Simulation summary

DFT-r2SCAN gives monoclinic Ca4Mg [C2/m] a distance between the nearest calcium and magnesium atoms of 3.44 Å. DFT-r2SCAN predicts that Ba2SrPt2 [C2/m] has a R(450 nm) of 36 %, a R(550 nm) of 36 %, a R(633 nm) of 34 % and a R(650 nm) of 34 %.